When Ru2IrCo in P-6m2 is calculated with PBEsol (remark: without LO-TO splitting), the highest phonon wavenumber at q = 0 (without LO–TO splitting) is 286 cm-1.
We ran PBEsol on tetragonal Ga3MnNi2 in P4/mmm (remark: without LO-TO splitting) and found that its highest phonon wavenumber at q = 0 (without LO–TO splitting) is 261 cm-1.
When rhombohedral F6RuTl in R-3m is calculated with PBEsol (remark: without LO-TO splitting), the highest phonon wavenumber at q = 0 (without LO–TO splitting) is 621 cm-1.
We ran PET-OMat-S (machine-learned potential) on hexagonal Co6HfSi6 in P6/mmm (remark: without LO-TO splitting) and found that its highest phonon wavenumber at q = 0 (without LO–TO splitting) is 512 cm-1.
We ran PBEsol on trigonal CoGa6Ni2 in P-3m1 (remark: without LO-TO splitting) and found that its highest phonon wavenumber at q = 0 (without LO–TO splitting) is 240 cm-1.
When Ni2CuIn2 in P3m1 is calculated with PBEsol (remark: without LO-TO splitting), the highest phonon wavenumber at q = 0 (without LO–TO splitting) is 258 cm-1.
When monoclinic AgAu4 in C2/m is calculated with PBEsol (remark: without LO-TO splitting), the highest phonon wavenumber at q = 0 (without LO–TO splitting) is 147 cm-1.
We ran SevenNet-0 (machine-learned potential) on tetragonal La2MgY in P4mm (remark: without LO-TO splitting) and found that its highest phonon wavenumber at q = 0 (without LO–TO splitting) is 168 cm-1.
We ran MACE-MPA-0 (machine-learned potential) on tetragonal Ni5Sc4Zr in P4/mmm (remark: without LO-TO splitting) and found that its highest phonon wavenumber at q = 0 (without LO–TO splitting) is 230 cm-1.
We ran PET-MAD-S 1.6 (machine-learned potential) on hexagonal Al3TiZr2 in P63/mmc (remark: without LO-TO splitting) and found that its highest phonon wavenumber at q = 0 (without LO–TO splitting) is 419 cm-1.
We ran SevenNet-l3i5 (machine-learned potential) on tetragonal Nb4Ta3 in I4/mmm (remark: without LO-TO splitting) and found that its highest phonon wavenumber at q = 0 (without LO–TO splitting) is 182 cm-1.
When monoclinic AgBS2 in P21 is calculated with PBEsol (remark: without LO-TO splitting), the highest phonon wavenumber at q = 0 (without LO–TO splitting) is 886 cm-1.
We ran PBEsol on monoclinic Ir8Ni2V in C2/m (remark: without LO-TO splitting) and found that its highest phonon wavenumber at q = 0 (without LO–TO splitting) is 245 cm-1.
We ran PBEsol on MgCd3S3Se in Cm (remark: without LO-TO splitting) and found that its highest phonon wavenumber at q = 0 (without LO–TO splitting) is 323 cm-1.
We ran PET-OMAD-S (machine-learned potential) on tetragonal Mg4Sr in I4/m (remark: without LO-TO splitting) and found that its highest phonon wavenumber at q = 0 (without LO–TO splitting) is 273 cm-1.
We ran PET-OMat-S (machine-learned potential) on monoclinic S2Se2V5 in C2/m (remark: without LO-TO splitting) and found that its highest phonon wavenumber at q = 0 (without LO–TO splitting) is 380 cm-1.